DFT results

Within DFT (PBE), Al3GaN4 (space group Pm, #6) is found to have a shortest bond length from Al to its first coordination sphere of 1.889 angstrom and a distance from Al to its farthest first-shell neighbor of 1.917 angstrom.